| compound | space group | case | theory | calculated bandgap energy [eV] | observed |
|---|---|---|---|---|---|
| Ir3Ge7 | Im-3m | +0.5% uniaxial strain along [001] | DFT (r2SCAN) | 0.00 | unstrained Ir3Ge7 (Im-3m): band gap 0 eV (a metal, no gap) |
| ordered W0.25Mo0.75S2 | Pmm2 | at 1.5 GPa | PBE+D3(BJ) | 0.67 | - |
| ordered In0.5Ga0.25Al0.25N | Cm | +2% biaxial strain in the (001) plane, other dimensions held | HSE06@PBE | 1.53 | - |
| tetragonal SiS2 | I-42d | on the lattice of GeS2 | GW (G₀W₀@PBE) | 4.28 | - |